According to HSE06, a (001) film of Co$_{2}$Pt (around 11 angstroms thick, outermost cobalt swapped out for nickel) has a theoretical bandgap energy of 0.00 eV. At the HISS level, orthorhombic Na$_{2}$AuCoO$_{4}$ (space group Amm2) (remark: not the ground state) shows a theoretical bandgap energy of 3.80 eV. According to HSE06, the (100) surface of MgNb2S4 (space group Pnnm) (11.5 Å film) (remark: doubtful: the run may have ended in a false, metastable or unconverged electronic or spin state) has a theoretical bandgap energy of 0.27 eV. According to PBEsol+DMFT, a (11-20) slab of Mn2AuN (space group No. 166) (5.7 Å thick film) has a theoretical bandgap energy of 0.00 eV. According to AM05, a (10$\bar{1}$1) slab of rhombohedral Ni$_{2}$Se$_{3}$ (space group R$\bar{3}$c) (t$_{film}$ = 5.0 Å) has a theoretical bandgap energy of 0.00 eV. At the LAK level, rhombohedral TaV$_{2}$N$_{3}$ (space group R32) shows a theoretical bandgap energy of 0.00 eV. According to evGW0@r2SCAN, rhombohedral Na$_{2}$HfI$_{6}$ (space group R$\bar{3}$) has a theoretical bandgap energy of 4.39 eV. According to r2SCAN+SOC, the (10-11) surface of CaZn2Bi2 (space group P-3m1) (3.5 Å film) has a theoretical bandgap energy of 0.50 eV. At the HSE06 level, a (11$\bar{2}$0) slab of rhombohedral Cs$_{5}$CuSb$_{2}$ (space group R$\bar{3}$m) (t$_{film}$ = 12.7 Å) shows a theoretical bandgap energy of 0.75 eV. At the r2SCAN+D3(BJ)-ATM level, a (100) slab of tetragonal FrLiZnPo$_{2}$ (space group I$\bar{4}$m2) (t$_{film}$ = 9.1 Å) shows a theoretical bandgap energy of 1.26 eV. At the HSE06 level, tetragonal Ca$_{2}$InGaN$_{2}$ (space group P4mm) shows a theoretical bandgap energy of 0.00 eV. At the r2SCAN level, the (001) surface of La2I5 (space group P21/m) (14.7 Å film) shows a theoretical bandgap energy of 0.00 eV. According to TM, tetragonal Fe$_{5}$Co$_{4}$Ni (space group P4/m) has a theoretical bandgap energy of 0.00 eV. At the HSE06 level, hexagonal Mg$_{2}$IrAl$_{3}$ (space group P6$_{3}$/mmc) shows a theoretical bandgap energy of 0.00 eV. According to rev-vdW-DF2, rhombohedral Zr$_{3}$NbS$_{8}$ (space group R$\bar{3}$m) has a theoretical bandgap energy of 0.00 eV. According to LDA, a (100) slab of tetragonal KAuTe$_{2}$ (space group P4/mbm) (t$_{film}$ = 12.1 Å) has a theoretical bandgap energy of 0.78 eV.